W (space group Im-3m, No. 229), Sc_W; r²SCAN; QTAIM atomic charge q(Sc) 1.40 e; Sc site moment, m(Sc) 0 Bohr magnetons; V_rel 2.9 Å3; shortest Sc-W interatomic distance 2.79 Å